Simulation summary

- the aqueous conversion of [Hg(C3H3O4)(OH)(H2O)2] (distorted seesaw, singlet, ligand bound by 1 carboxyl O, protonated at carboxyl O) to [Hg(C3H3O4)(OH)] (linear, singlet, ligand bound by 1 carboxyl O, protonated at carboxyl O), balanced by liquid water; ligand, in any protonation state: malonate: r2SCAN-D4/SMD//B3LYP-D4 with no outer waters (remark: not checked against measurements) Gibbs energy change under standard-state conditions at 25 °C -10.2 kJ/mol
- rutile SnO₂ [No. 136], platinum at an interstitial site: DFT-HSE06 r_min(Pt–O), charge state q = +4 1.95 Å, r_min(Pt–O), charge state q = +3 1.97 Å, r_min(Pt–O), charge state q = +2 1.98 Å
- the aqueous cleavage of the Si-N bond of Si(NH2)3-NHSi(OH)3 (a cluster model of silicon nitride) by water (helped by H3PO4), 3 further explicit waters, etchant at 1 mol/L, associative path: LC-ωPBE-D3(BJ)/SMD//B3LYP-D4 (remark: this method missed its lab check) Gibbs free energy of the reactant complex relative to the separated reactants at 25 °C -28.7 kJ/mol, G(TS1) − G(separated reactants) for Si–O formation at 25 °C 3.3 kJ/mol, free-energy difference at 25 °C (first intermediate, an adduct, minus separated reactants) -40.0 kJ/mol, Gibbs energy ΔG of the 2nd intermediate (addition complex) relative to the infinitely separated reactants at 25 °C -83.4 kJ/mol, ΔG(separated reactants → TS3) at 25 °C with 2 H transfers in TS3 -42.8 kJ/mol, Gibbs energy ΔG at 25 °C of the third intermediate (an adduct) referenced to infinitely separated reactants -64.4 kJ/mol
- Si(111), with one H on each top Si atom, ordered monolayer of the alkene C12H7F17 (Si-H* + R-CH=CH2 → Si-CH2CH2R*, R = 1H,1H,2H,2H-perfluorodecyl): r2SCAN+rVV10 on rev-vdW-DF2 geometries (remark: this kind of calculation missed its lab check) grafting density σ with minimum energy per molecule (σ = 2.23, 2.61 or 3.13) 3.13 molecules/nm²
- gaseous Cr(CO)3: r2SCAN-D4//PBE0-D3(BJ) (remark: a ground state's spin is unsure) energy of the singlet relative to the quintet -20.3 kJ/mol, relative energy of the triplet spin state with respect to the quintet 19.8 kJ/mol
- bare Ru(0001), tetrakis(dimethylamido)titanium adsorbed on a full inhibitor layer of aniline (bound by aniline → C6H6N* + ½ H2; 1.9 per nm²), 1.57 nm² cell: transition-state theory on r2SCAN+rVV10 (remark: not checked against measurements; with estimated vibrations) Arrhenius activation energy of molecular desorption at 250 °C 0.87 eV, log10 of the attempt frequency for molecular desorption in s⁻¹ at 250 °C 18.8, common logarithm of k_des in s⁻¹ for the molecularly adsorbed species leaving intact at 150 °C 8.4, common logarithm of k_des in s⁻¹ for the molecularly adsorbed species leaving intact at 250 °C 10.4, common logarithm of k_des in s⁻¹ for the molecularly adsorbed species leaving intact at 350 °C 11.8
- wet-etch step in which aqueous HF and H₃O⁺ together break the Ge-O bond of the SiGe oxide model Ge(OH)₃-OSiH₃, 3 more waters included explicitly, 1 mol dm⁻³ etchant with its components already associated, proceeds associatively: r2SCAN-D4/SMD//B3LYP-D4 (remark: this method missed its lab check) Gibbs free energy of the reactant complex relative to the separated reactants at 25 °C 21.9 kJ/mol, ΔG‡(TS1) vs. separated reactants (Ge–F formation + H transfer, 25 °C) 33.7 kJ/mol, free-energy difference at 25 °C (first intermediate, an adduct, minus separated reactants) 22.3 kJ/mol, Gibbs energy ΔG of the 2nd intermediate (addition complex) relative to the infinitely separated reactants at 25 °C 15.6 kJ/mol, G(TS3, Ge-O breaking) − ΣG(isolated reactants) at 25 °C 26.8 kJ/mol, Gibbs free energy change from the separated reactants to the product complex at 25 °C 22.5 kJ/mol
- the reaction AlH(CH3)2F* + RuF4* → Al(CH3)2F* + RuHF4* on Al-terminated RuAl(100): rev-vdW-DF2 (remark: this method puts whole depositions too far uphill) ΔE_r (each adsorbed species calculated separately) 0.56 eV
- Gd-substituted wurtzite GaN (33.3% cation-site substitution), (0001) film, ε_xx = ε_yy = -1%, single SQS cell (Ga₃₂Gd₁₆N₄₈): r2SCAN+rVV10 (remark: this method missed its lab check) optical dielectric constant normal to the c-axis 6.24, ε_∞,∥ 6.29
- transfer of one iodine atom from adsorbed Mo(NH₂)I₃ to the Mo/N-terminated β-Mo₂N(001) surface to leave adsorbed Mo(NH₂)I₂: r2SCAN+rVV10//rev-vdW-DF2 (remark: the same calculation in rev-vdW-DF2 missed its lab check; the program warned about an electronic state; close to its periodic image, so may depend on the cell's size; may include the slab's own magnetism; further bonds break past the saddle; the top lies below the separated reactants or products) forward activation barrier from the adsorbed reactant -0.08 eV
- reaction Mo(N(CH3)2)2* → Mo(N(CH3)2)* + N(CH3)2* on Si-terminated hexagonal MoSi2(10-11): harmonic transition-state theory on rev-vdW-DF2 (remark: this method missed its lab check on barriers; only an estimate, as no saddle converged) decadic logarithm of the forward rate coefficient in s⁻¹ at 200 °C 8.4, decadic logarithm of the forward rate coefficient in s⁻¹ at 300 °C 9.2, decadic logarithm of the forward rate coefficient in s⁻¹ at 400 °C 9.8, log10(k_rev/s⁻¹) at 300 °C, per site at unit coverages 6.7
- trimethylindium molecule adsorbed on the bare (111) surface of Cu₂O, 0.81 intact molecules per nm²: ωB97M-V//r2SCAN+rVV10 (remark: not checked against measurements; partly dissociated, with a bond stretched by over 18%; the surface is metastable, as it has a lower form) E_slab+ads − E_slab − E_ads,free -2.23 eV
- m-phase ZrO₂ (P21/c) containing lanthanum at 6.25% and niobium at 6.25% of all cations, stress-free, Zr₂₈La₂Nb₂O₆₄ SQS supercell, one configuration: DFT-r2SCAN (remark: not checked against measurements) energy difference from the polar Pca2_1 phase, E − E(Pca2_1) -30.4 meV per formula unit
- amorphous Si3N4 with 4.3 NH2 and 4.3 NH per nm², hexafluoroacetylacetone (enol) adsorbed, 1.16 nm² cell: transition-state theory on HSE06-D3(BJ)//r2SCAN+rVV10 (remark: not checked against measurements; one patch of a glass that a learned potential made; the slab has a lower form) Arrhenius activation energy of molecular desorption at 250 °C 0.65 eV, common logarithm of k_des in s⁻¹ for the molecularly adsorbed species leaving intact at 150 °C 10.4, common logarithm of k_des in s⁻¹ for the molecularly adsorbed species leaving intact at 250 °C 11.9, common logarithm of k_des in s⁻¹ for the molecularly adsorbed species leaving intact at 350 °C 12.8
- cubic InSb (indium antimonide) [No. 216], Si_In at the ISF on the (111) plane, +1 charge state, referenced to the corresponding bulk site on the energetically favored side of the polar fault: PBEsol on rescaled r2SCAN geometries (VASP) (remark: not checked against measurements; the reference site may not be converged; uncertain by about 0.005 eV from the potential step across the fault) site energy at 0.5 Å from the fault center toward the cation face (hexagonal stacking) 0.005 eV, relative energy of the site in a hexagonally stacked layer 3.3 Å from the fault centre towards the anion-terminated face 0.026 eV, E_seg (cubic stacking, 4.3 Å from the fault midplane toward the cation face) 0.000 eV
- gas-phase dissociative ionization e⁻ + HMe-amd → CH3NCCH3 + NHMe⁺ (rearranged) + 2 e⁻, parent molecule: N,N'-dimethylacetamidine: r2SCAN-D4//ωB97X-D3(BJ) minimum energy thermochemically required for the reaction at 0 K 9.83 eV
- amorphous oxide with a metal composition of In:Ga:Zn = 5:1:6, Zn atom (bonded to 4 O; 2.76 Å from the defect) at an O vacancy (charge 0; the missing O was bonded to 1 In, 1 Ga and 2 Zn; nearest metals Ga at 1.5 Å, In at 2.0 Å, Zn at 2.1 Å, Zn at 2.8 Å and Zn at 2.9 Å): HSE06 on r2SCAN geometries (remark: such values missed their lab check; a learned potential made the glass; the sign means little, as η is near 1) nuclear quadrupole coupling constant C_Q of ⁶⁷Zn 23.4 MHz
- HfO₂(-111) (monoclinic, fluorinated surface, 18.3 F/nm²), reaction Hf* + 4 F* + Hhfac(g) → Hf vacancy + HfF3(hfac)(g) + HF(g) at a top Hf atom (originally bonded to already come out onto the surface, 6.3 Å from its site, and has 6 F), on a reconstructed surface, cell area 1.31 nm²: HSE06-D3(BJ)//r2SCAN+rVV10 (remark: r2SCAN+rVV10 missed its lab check on which materials etch; the surface has many rebuilt forms, and lower ones may exist; the surface is metastable, as it has a lower form) overall energy of reaction per atom etched 2.53 eV
- gas-phase reaction SnF2(OH)2 → SnF(OH)2 + F: a collision-limit estimate on PBE0-D3(BJ) (remark: not checked against measurements) log10(k∞,max/s⁻¹) at 200 °C -31.9, log10(k∞,max/s⁻¹) at 300 °C -23.4, log10(k∞,max/s⁻¹) at 400 °C -17.4
- gaseous ReO(NMe2)⁻, doublet, anion of: (dimethylamido)oxorhenium: ωB97X-D3(BJ) R_Re–O 1.705 Å, R_Re–N 1.959 Å, N–Re–O angle 148 deg
- clean TiN(100) surface, reaction thiophene → C4H3S* + H* (by C-H scission, with the H going to the surface's N), 1.16 nm² periodic slab model: r2SCAN+rVV10 (remark: not checked against measurements; its electronic state is in doubt) reaction energy to the adsorbed products, relative to the separated reactants 0.07 eV
- CuInP₂S₆-structured CuInP₂S₆ in the monolayer limit, with -2% strain applied biaxially, initialized polar and then relaxed, upward dipole: DFT-PBEsol (remark: the same calculation in r2SCAN+rVV10 missed its lab check) height of the mobile cation above the layer's middle 1.378 Å
- CH₂C(O)O(ads) → CHC(O)O(ads) + H(ads) on the Mo(110) surface: harmonic transition-state theory on rev-vdW-DF2 (remark: this method missed its lab check on barriers) decadic logarithm of the forward rate coefficient in s⁻¹ at 200 °C 3.8, decadic logarithm of the forward rate coefficient in s⁻¹ at 300 °C 5.6, decadic logarithm of the forward rate coefficient in s⁻¹ at 400 °C 6.8, log10(k_rev/s⁻¹) at 300 °C, per site at unit coverages 3.9
- initially bare wurtzite ZnO(10-10), after replacing 3.0 O per nm² by 2 F each, reaction O(surface) + 2 HF(g) → 2 F(surface) + H2O(g), 1.34 nm² cell: RPBE//r2SCAN+rVV10 (remark: not checked against measurements) coverage-averaged reaction energy, 0 → this coverage -1.38 eV, incremental reaction energy, averaged from 1.5 per nm² up to this coverage -1.33 eV